NiZr2Sb2 (P63/mmc), 121Sb Mössbauer parameters / r2SCAN / average isomer shift relative to InSb: 2.27 mm/s
Ir4Sr2GeSb3 (P-4m2), 121Sb Mössbauer parameters / r2SCAN / average isomer shift relative to InSb: 2.26 mm/s
Sb2(SO4)3 (antimonous sulfate) (P21/c), 121Sb Mössbauer parameters / r2SCAN / average isomer shift relative to InSb: -9.05 mm/s
AgY2Sb4 (P-4m2), 121Sb Mössbauer parameters / r2SCAN+rVV10 / average isomer shift relative to InSb: -0.37 mm/s
Sc2Ba3Sb4 (C2/m), 121Sb Mössbauer parameters / r2SCAN+rVV10 / average isomer shift relative to InSb: 1.01 mm/s
MnLaSb2 (P4/nmm), 121Sb Mössbauer parameters / r2SCAN+rVV10 / average isomer shift relative to InSb: 0.30 mm/s
BiLa6Sb3Te2 (C2/m), 121Sb Mössbauer parameters / r2SCAN+rVV10 / average isomer shift relative to InSb: 1.17 mm/s
Cu4La3Sb4O2 (I4/mmm), 121Sb Mössbauer parameters / r2SCAN / average isomer shift relative to InSb: 0.84 mm/s
U3VSb5 (P63/mcm), 121Sb Mössbauer spectrum / r2SCAN / average isomer shift relative to InSb: 0.63 mm/s
Co2TiZrSb2 (Pm), 121Sb Mössbauer parameters / r2SCAN / average isomer shift relative to InSb: 2.90 mm/s
InSbSe (Pm), 121Sb Mössbauer parameters / r2SCAN+rVV10 / average isomer shift relative to InSb: -2.30 mm/s
AuRh4Sr2Sb3 (P-4m2), 121Sb Mössbauer parameters / r2SCAN / average isomer shift relative to InSb: 1.63 mm/s
Hf2ZrPd4Sb4 (I-42m), 121Sb Mössbauer spectrum / r2SCAN / average isomer shift relative to InSb: 1.82 mm/s
Pd4Ca3Sb4 (Immm), 121Sb Mössbauer parameters / r2SCAN / average isomer shift relative to InSb: 1.22 mm/s
Ca2MgSb2 (P21/c), 121Sb Mössbauer spectrum / r2SCAN+rVV10 / average isomer shift relative to InSb: 1.46 mm/s
RuCoSb6 (C2/m), 121Sb Mössbauer parameters / r2SCAN / average isomer shift relative to InSb: -0.68 mm/s
MnSr2Sb2 (Pnma), 121Sb Mössbauer parameters / r2SCAN+rVV10 / average isomer shift relative to InSb: 1.50 mm/s
Ba6Sb3As (P21/c), 121Sb Mössbauer parameters / r2SCAN+rVV10 / average isomer shift relative to InSb: 0.91 mm/s
La3NbSb5 (P63/mcm), 121Sb Mössbauer spectrum / r2SCAN+rVV10 / average isomer shift relative to InSb: 0.35 mm/s
ZnCa11Sb9 (Iba2), 121Sb Mössbauer parameters / r2SCAN+rVV10 / average isomer shift relative to InSb: 0.91 mm/s
AlCa3Sb3 (Pnma), 121Sb Mössbauer parameters / r2SCAN+rVV10 / average isomer shift relative to InSb: 1.23 mm/s
PdFeLaSb2 (P21/m), 121Sb Mössbauer parameters / r2SCAN / average isomer shift relative to InSb: 1.19 mm/s
BiMn4Sb3 (Pmm2), 121Sb Mössbauer parameters / r2SCAN / average isomer shift relative to InSb: -0.07 mm/s
Rh4Ca3Sb4 (Immm), 121Sb Mössbauer parameters / r2SCAN / average isomer shift relative to InSb: 1.53 mm/s
ZnSrSb2 (Pnma), 121Sb Mössbauer parameters / r2SCAN+rVV10 / average isomer shift relative to InSb: -0.16 mm/s
Sr2LaRh4Sb3 (P-4m2), 121Sb Mössbauer spectrum / r2SCAN / average isomer shift relative to InSb: 1.86 mm/s
Cd2ULaSb2O2 (P4mm), 121Sb Mössbauer parameters / r2SCAN / average isomer shift relative to InSb: 0.35 mm/s
InSb3P6O24 (Pc), 121Sb Mössbauer parameters / r2SCAN / average isomer shift relative to InSb: 10.02 mm/s
Pd3MnSr2Sb4 (P-4m2), 121Sb Mössbauer parameters / r2SCAN / average isomer shift relative to InSb: 0.46 mm/s
Ba8Sb4OF2 (I4/mmm), 121Sb Mössbauer spectrum / r2SCAN+rVV10 / average isomer shift relative to InSb: 1.32 mm/s
Cu2Ni2Sr3Sb4 (P-3m1), 121Sb Mössbauer parameters / r2SCAN+rVV10 / average isomer shift relative to InSb: 1.57 mm/s
Sn5Sb4Se (I4/mmm), 121Sb Mössbauer parameters / r2SCAN+rVV10 / average isomer shift relative to InSb: -1.21 mm/s